We ran r2SCAN on Nb2Ta2CN3 [I4/mmm] (-1.5% equibiaxial strain in (001)) and found that its lattice constant a is 4.355 Å, its lattice constant c is 8.923 Å, its density is 11.81 g/cm³, its mean distance to the nearest neighbour is 2.174 Å, its shortest distance from Nb to its first shell of neighbours is 2.168 Å and its longest distance from Nb to its first shell of neighbours is 2.293 Å.
When NdFeSnGe [Immm] is calculated with PBE, the lattice constant a is 4.465 Å, the lattice constant b is 9.239 Å and the lattice constant c is 16.55 Å.
When PbAs2O6 [P-31m] (7.5 GPa) is calculated with PBEsol, the lattice constant a is 4.856 Å, the lattice constant c is 5.297 Å, the density is 6.955 g/cm³, the mean distance to the nearest neighbour is 1.903 Å, the shortest distance from O to its first shell of neighbours is 1.832 Å and the longest distance from O to its first shell of neighbours is 1.832 Å. In experiments on PbAs2O6 (P-31m) at ambient pressure, the density is 6.42 g/cm³ (288 K). In experiments on PbAs2O6 (PbSb2O6 type, P-31m) at ambient pressure, a = 4.87, c = 5.49 Å.
We ran PBEsol on Zr3Ga2 [P4/mbm] (+0.75% biaxial strain in the (001) plane) and found that its lattice constant a is 7.321 Å, its lattice constant c is 3.626 Å, its density is 7.060 g/cm³, its mean distance to the nearest neighbour is 2.698 Å, its shortest distance from Zr to its first shell of neighbours is 2.756 Å and its longest distance from Zr to its first shell of neighbours is 3.249 Å. Experimentally, unstrained Zr3Ga2 (U3Si2 type, P4/mbm) has a = 7.349, c = 3.692 Å.